DFT results

At the r2SCAN level, Fe4Rh5Cu [P4/mmm] (remark: metallic, and in good metals electrons carry most of the heat) shows a bulk over shear modulus of 2.18, a longitudinal sound speed of 5.86 km/s, a transverse sound speed of 3.13 km/s, a mean sound speed of 3.49 km/s, a Debye temperature of 439 K and a minimum lattice thermal conductivity of 1.2 W/(m K).
At the r2SCAN level, the niobium tungsten boride NbW$_2$B$_4$ [Immm] (remark: metallic, and in good metals electrons carry most of the heat) shows a bulk over shear modulus of 1.53, a longitudinal sound speed of 7.20 km/s, a transverse sound speed of 4.26 km/s, a mean sound speed of 4.72 km/s, a Debye temperature of 655 K and a minimum lattice thermal conductivity of 1.9 W/(m K).